Calculated properties

At the SevenNet-l3i5 (machine-learned potential) level, the (100) face of Au2Cu8Si (space group C2/m) (6.3 Å film) shows a γ_surf of 1.24 J/m^2.